DFT-PBEsol run on monoclinic SbGa₃Se₄Te₂ (space group #8) finished: atomic volume = 28.3 A^3/atom
DFT-r2SCAN run on LiAlS2 (space group P-4m2) finished: enthalpy of formation = -1.47 eV per atom
r2SCAN+rVV10 run on MnGaGe (space group P4/nmm), -3.6% biaxial strain in the (100) plane finished: N(E) within ~0.2 eV of E_F = 0.377 states/eV per atom, DOS spin polarization near E_F = 33.63 %, max. atomic spin moment m_s = 2.603 μ_B, total energy per atom referenced to zero strain = 22.12 meV atom⁻¹, mean in-plane stress (negative in compression) = -7.337 GPa; vs measured: unstrained MnGaGe (Cu2Sb type, P4/nmm): ordered moment 1.66 μB (for Mn, M(I) site)
MACE-MPA-0 (machine-learned potential) run on orthorhombic BaLaAgS₃ (space group #63), -3% uniaxial strain along [001] finished: total energy per atom referenced to zero strain = 5.086 meV atom⁻¹, uniaxial normal stress (compression negative) = -2.056 GPa
r2SCAN+rVV10 run on monoclinic GeBiTe₂Se (space group #5) finished: calculated energy band gap = 0.50 eV
DFT-r2SCAN run on trigonal Ta₂NbMoP₄ (space group #156) finished: calculated energy band gap = 0.00 eV
DFT-r2SCAN run on rhombohedral ZnScSe₂ (space group #166) finished: resistivity ρ at 300 K = 58.5 micro-ohm cm
mBEEF run on cubic WV₂ (space group #227) finished: atomic volume = 13.9 A^3/atom